First-principles data

Within PBEsol, Ta2Ga3 in P4/m is found to have a cell length a of 6.309 Å, a c of 3.982 Å, a density ρ of 11.96 g/cm3 and a mean nearest-neighbor separation of 2.631 Å.